compound & case & functional & remark & result \\
\hline
amorphous InGaZnO4 of low density (5.53 g/cm³) & O atom (bonded to 3 In and 1 Zn at 1.96 to 2.25 Å), defect-free, quenched sample 7 & LAK on r²SCAN geometries & such values missed their lab check; a learned potential made the glass & ¹⁷O quadrupolar coupling constant C_Q 1.52 MHz \\
gas-phase abstraction reaction of H atoms with RhH(CO)$_{4}$ to give Rh(CO)$_{4}$ and H$_{2}$ & - & PW6B95-D3(BJ)//ωB97X-D3(BJ) & the same calculation in ωB97M-V missed its lab check on transition metals' reaction enthalpies & reaction enthalpy ΔH$_{r}$ (298 K) -158.2 kJ mol⁻¹ \\
amorphous SiO2 with 4.1 OH per nm² & HfCl4 adsorbed on a full inhibitor layer of acetic acid (bound by AcOH + OH* → C2H3O2* + H2O; 3.4 per nm²), 1.45 nm² cell & transition-state theory on ωB97M-V//r²SCAN+rVV10 & not checked against measurements; one patch of a glass that a learned potential made; the slab has a lower form; with estimated vibrations & Arrhenius activation energy E$_{a}$,des for desorption of the intact molecule, T = 250 °C 1.44 eV; common logarithm of k$_{des}$ in s⁻¹ for the molecularly adsorbed species leaving intact at 150 °C 0.6; common logarithm of k$_{des}$ in s⁻¹ for the molecularly adsorbed species leaving intact at 250 °C 3.9; common logarithm of k$_{des}$ in s⁻¹ for the molecularly adsorbed species leaving intact at 350 °C 6.1 \\
Σ73 (661)[1-10] symmetric tilt grain boundary in fcc Cu & - & r²SCAN + Landauer transport & this method missed its lab check; may include another fault beside the boundary & Sharvin-corrected specific resistance 0.161 fΩ m²; average reflection probability R 15.8 %; Landauer–Büttiker conductance per unit area 0.9835 ×10¹⁵ S/m² \\